(013)-oriented CsSbTeO₆ surface (Imma); r2SCAN (remark: may be polar); γ_surf 1.24 J/m^2
MnHfAs (Pnma), Cu in dilute solid solution; r2SCAN; enthalpy of dissolution per Cu atom 0.11 eV; Cu solution enthalpy at saturation 0.47 eV; volume change per Cu solute atom 2.4 Å³; solution enthalpy difference (at saturation minus from the element) 0.36 eV
Ni3CuGa (Pnma); r2SCAN (remark: the magnetic order is undecided); largest atomic magnetic moment 0.20 μ_B; μ_0M_s 0.08 T; abs(P(EF)) 41 %; lowest energy among non-FM spin configurations, referenced to FM 1 meV per magnetic atom
ordered Ge₀.₁₂₅Si₀.₈₇₅O₂ (P3₁21), Ag interstitial; the study of a defect (r²SCAN, against HSE06's band edges); defect formation energy at mid-gap under the most favorable growth conditions 2.27 eV; midgap interstitial formation energy E_form relative to the elemental phase 2.27 eV
Ni₂SrSi₂N (I4/mmm); r2SCAN; incompressibility 135 GPa
Bi₄SrO₈ (P1̄); r2SCAN; volumetric mass density 7.27 g/cm^3; formation energy with respect to competing phases 157 meV per atom; cohesive energy (E_coh) 3.97 eV per atom
(101)-oriented LaCa₂GeN surface (P4/mmm); r2SCAN; workfunction 1.78 eV
SnZn₂SiN₄ (Pmn2₁), Li on the Zn site; derived from HSE06, and from the study of a defect (r²SCAN, against HSE06's band edges, with one trapped carrier's self-interaction removed); impurity acceptor level depth, measured from the closest band edge 0.50 eV